Simulation summary

(2×1) Si(100) with H on every dimer atom, one each, etch step (*Si)SiCl3 → *SiCl + SiCl2(g) (SiCl2 leaving; once the site has reacted with 2 HCl), 1.18 nm² cell
functional: r2SCAN+rVV10
remark: this method missed its lab check on barriers
reaction barrier: 1.70 eV
reverse activation energy from the adsorbed products: 0.16 eV
E_a,overall (largest rise from any state to a later one, incl. desorption): 1.93 eV

a-SiO2 with 4.1 OH/nm², reaction O-SiCl3* + H2O → O-SiCl2(OH)* + HCl (co-reactant's ligand exchange; following O-H* + SiCl4 → O-SiCl3* + HCl; the grafted Si is bonded to one O of the surface), 1.45 nm² cell
functional: ωB97M-V//r2SCAN+rVV10
remark: r2SCAN+rVV10 missed its lab check on barriers; a higher saddle may lie on the way; one patch of a glass that a learned potential made
E_a (relative to the adsorbed state): 0.87 eV
saddle-point energy relative to the separated reactants: 0.35 eV
reverse activation energy from the adsorbed products: 0.81 eV

β-Si3N4(0001) surface with 6.0 NH2/nm² and 6.0 NH/nm², reaction N-H* + AlEt3 → N-AlEt2* + C2H6 (first ligand exchange), 1.50 nm² cell
functional: ωB97M-V//r2SCAN+rVV10 with a CCSD(T) cluster correction
remark: r2SCAN+rVV10 missed its lab check on barriers
E_a (relative to the adsorbed state): 1.36 eV
saddle-point energy relative to the separated reactants: -0.32 eV
reverse activation energy from the adsorbed products: 1.44 eV

bare (-111) surface of monoclinic HfO2, reaction SiMe3Cl → SiMe3* + Cl* (dissociative adsorption), 1.31 nm² cell
functional: r2SCAN+rVV10
remark: this method missed its lab check on barriers; a lower path may exist
E_a (relative to the adsorbed state): 0.44 eV
saddle-point energy relative to the separated reactants: -0.40 eV
reverse barrier height E_b,rev: 1.81 eV
overall kinetic barrier (largest cumulative energy climb between any state and a later one): 0.44 eV

2×1-reconstructed clean Si(001), reaction C2H4(g) → C2H4* (addition to dangling bonds; one C atom bonds to each site) at neighbouring atoms of two dimers in one row (bare Ge and bare Ge), 2.36 nm² cell
functional: rev-vdW-DF2//r2SCAN+rVV10
remark: r2SCAN+rVV10 missed its lab check on barriers; a state with two lone dangling bonds may have a lower, spin-polarized form
E_a (relative to the adsorbed state): 0.21 eV
saddle-point energy relative to the separated reactants: -0.38 eV
reverse barrier height E_b,rev: 0.55 eV

Ru(0001) (clean surface), reaction MoOF4 → MoF4* + O*, 1.01 nm² cell
functional: RPBE//r2SCAN+rVV10
remark: r2SCAN+rVV10 missed its lab check on barriers; a lower path may exist; a structure isn't fully relaxed; an unconfirmed saddle; the adsorbed molecule has a nearly broken bond
activation energy E_a referenced to the adsorbed state: 0.50 eV

amorphous Al2O3 with 7.2 OH per nm², reaction Mo(C6H6)2 → Mo(C6H6)* + C6H6, 1.11 nm² cell
functional: rev-vdW-DF2//r2SCAN+rVV10
remark: r2SCAN+rVV10 missed its lab check on barriers; a higher saddle may lie on the way; a lower path may exist; one patch of a glass that a learned potential made; the slab has a lower form
activation energy E_a referenced to the adsorbed state: 1.87 eV

otherwise hydrogen-covered germanium (110) surface, reaction Br* + H* → HBr(g) (recombinative desorption) at two bonded surface atoms (Ge-Br and Ge-H), 1.36 nm² cell
functional: r2SCAN+rVV10
remark: this method missed its lab check on barriers
energy barrier: 2.02 eV
reverse activation energy from the adsorbed products: 0.04 eV
E_a,overall incl. desorption (largest energy increase from any state to a later one): 2.30 eV